Computed values

DFT (PBEsol) run on F6 Mn1 Rb1 V1 (P312), on the lattice of KMnVF6 finished: highest spin magnetic moment among all atomic sites = 4.412 μ_B
DFT (PBEsol) run on Cs3 Mn1 O4 (I4̄2m) finished: highest spin magnetic moment among all atomic sites = 1.584 μ_B
PBEsol0 run on H4CuO2Cl2 (Pmna), at 5 GPa finished: highest spin magnetic moment among all atomic sites = 0.726 μ_B
BLYP run on Cl6 Fe1 Mg1 (R3̄) finished: highest spin magnetic moment among all atomic sites = 3.262 μ_B
DFT (PBEsol) run on Rb2RuI6 (Fm-3m) finished: highest spin magnetic moment among all atomic sites = 1.197 μ_B
DFT (PBEsol) run on Co8 Ga4 Nb1 Ta3 (Pm3̄m), spins alternating (001) planes finished: highest spin magnetic moment among all atomic sites = 0.000 μ_B
HSEsol run on Cr1 Rb1 Se2 (R3̄m), spins parallel finished: highest spin magnetic moment among all atomic sites = 3.189 μ_B
DFT (PBEsol) run on Cl2 Cr1 F1 In1 (P4/mmm), spins up-up-down finished: highest spin magnetic moment among all atomic sites = 3.623 μ_B, E − E(FM start) = 0.688 meV per Cr atom, electronic DOS in a window of about ±0.4 eV centered on the Fermi energy = 0.174 states/eV per atom, spin polarisation in the vicinity of the Fermi level = 36.20 %